Simulation summary

We ran SCAN on ordered V2Ir3Al0.5In0.5 (space group I4/mmm) (remark: doubtful: it includes the strain energy of another functional's geometry) and found that its alloy formation enthalpy from the P4/mmm parent compounds V2Ir3Al and V2Ir3In is 41.68 meV per atom.